Computed values

With DFT-r2SCAN, we obtain for a V_O–2H complex near the o-HfO₂(100)/a-SiO₂ interface (at a depth of 0.3 Å in orthorhombic HfO₂, measured from interface 1) (remark: one site in one model; includes a wider rearrangement of the stack; not checked against measurements) a binding energy (positive if bound) relative to 2 separate atoms of interstitial H 6.4 Å into the amorphous SiO2 (Fermi level at mid-gap of orthorhombic HfO2) of 2.05 eV.